First-principles data

MgMnGe2O6 [C2/c, No. 15]; DFT-HSE06; calculated min. direct gap: 2.96 eV
potassium dawsonite (KAl(CO3)(OH)2); DFT-HSE06; calculated min. direct gap: 7.22 eV; calculated band gap in the presence of spin-orbit coupling: 7.22 eV
C16H26Co2O4P2 [P-1, No. 2]; r²SCAN+rVV10; calculated min. direct gap: 2.98 eV
Na3B7O12 [P-1]; DFT-HSE06; calculated min. direct gap: 6.80 eV; calculated band gap in the presence of spin-orbit coupling: 6.72 eV
AcCoIrO6 [P312]; DFT-HSE06; calculated min. direct gap: 1.89 eV
Ba2LuBiO6 [R-3, No. 148]; GW (G0W0 from r²SCAN); calculated min. direct gap: 3.90 eV; Z(VBM): 0.75; quasiparticle renormalization factor Z at the CBM: 0.80; calculated band gap in the presence of spin-orbit coupling: 3.52 eV; calculated minimum direct band gap with spin-orbit coupling: 3.79 eV
C16H16ClNO2 [P-1, No. 2]; DFT-HSE06; calculated min. direct gap: 3.63 eV; calculated band gap in the presence of spin-orbit coupling: 3.63 eV
Li2Fe(CO3)2 [P21/c]; DFT-HSE06; calculated min. direct gap: 4.27 eV
PtGe2Te2S2 [C2/m, No. 12]; DFT-HSE06; calculated min. direct gap: 0.92 eV; calculated band gap in the presence of spin-orbit coupling: 0.42 eV; calculated minimum direct band gap with spin-orbit coupling: 0.85 eV
Ba2CeO4 [I4/mmm, No. 139]; DFT-r2SCAN; calculated min. direct gap: 2.75 eV
Na2CoF4 [Pbam, No. 55]; DFT-HSE06; calculated min. direct gap: 5.08 eV
Ca2P2O7 [C2/m]; DFT-HSE06; calculated min. direct gap: 7.42 eV; calculated band gap in the presence of spin-orbit coupling: 7.18 eV [experiment: Ca2P2O7 (phase not stated): optical gap 8.3 eV]
HoICl2 [C2/m, No. 12]; DFT-HSE06 (remark: 4f levels left out); calculated min. direct gap: 4.67 eV; calculated band gap in the presence of spin-orbit coupling: 4.25 eV; calculated minimum direct band gap with spin-orbit coupling: 4.47 eV
RbOsTeO6 [P312, No. 149]; DFT-HSE06; calculated min. direct gap: 2.11 eV
BOS [P1]; DFT-HSE06; calculated min. direct gap: 3.29 eV; calculated band gap in the presence of spin-orbit coupling: 2.18 eV
RbFe3(CO3)4 [C2, No. 5]; DFT-HSE06; calculated min. direct gap: 0.91 eV
RbNiRuCl6 [P312, No. 149]; DFT-HSE06; calculated min. direct gap: 2.12 eV
MgMnTe2 [P-4m2, No. 115]; DFT-HSE06; calculated min. direct gap: 3.23 eV; calculated band gap in the presence of spin-orbit coupling: 3.05 eV
MgHg2Se3 [Imm2, No. 44]; DFT-HSE06; calculated min. direct gap: 0.97 eV; calculated band gap in the presence of spin-orbit coupling: 0.87 eV; calculated minimum direct band gap with spin-orbit coupling: 0.87 eV
KNb8O14 [Pbam, No. 55]; DFT-HSE06; calculated min. direct gap: 0.35 eV
Li4CoCl6 [Cc, No. 9]; r²SCAN+U; calculated min. direct gap: 3.71 eV
CrGe2F6 [C2/c, No. 15]; DFT-HSE06; calculated min. direct gap: 3.67 eV
Gd2Zr2O7 (gadolinium zirconate) [P21/c, No. 14]; DFT-r2SCAN; calculated min. direct gap: 4.35 eV
IrSe2 (iridium diselenide) [P-1, No. 2]; DFT-HSE06; calculated min. direct gap: 1.05 eV; calculated band gap in the presence of spin-orbit coupling: 0.79 eV; calculated minimum direct band gap with spin-orbit coupling: 1.03 eV [experiment: IrSe2 (Pnma): optical gap 1.0 eV (298 K, approximate)]
FePtCl6·6H2O [P-1, No. 2]; DFT-HSE06; calculated min. direct gap: 1.58 eV; calculated band gap in the presence of spin-orbit coupling: 1.62 eV
Na3BaCa2BiSb2 [Amm2, No. 38]; DFT-HSE06; calculated min. direct gap: 1.33 eV; calculated band gap in the presence of spin-orbit coupling: 0.91 eV; calculated minimum direct band gap with spin-orbit coupling: 1.00 eV
Tl5PuTe4 [C2/m, No. 12]; DFT-HSE06; calculated min. direct gap: 0.81 eV
K3SiTe3 [C2/m, No. 12]; DFT-HSE06; calculated min. direct gap: 2.88 eV; calculated band gap in the presence of spin-orbit coupling: 2.54 eV; calculated minimum direct band gap with spin-orbit coupling: 2.76 eV
γ-S [P2/c]; DFT-HSE06; calculated min. direct gap: 3.13 eV; calculated band gap in the presence of spin-orbit coupling: 3.11 eV [experiment: S (orthorhombic, Fddd): band gap 2.6 eV]
Na2Ga2SeS2 [C2/m, No. 12]; DFT-HSE06; calculated min. direct gap: 2.62 eV; calculated band gap in the presence of spin-orbit coupling: 2.61 eV
C14H10FNOS [P-1, No. 2]; DFT-HSE06; calculated min. direct gap: 3.36 eV; calculated band gap in the presence of spin-orbit coupling: 3.30 eV
CsRh5Se8 [C2/m, No. 12]; DFT-HSE06; calculated min. direct gap: 1.29 eV; calculated band gap in the presence of spin-orbit coupling: 0.79 eV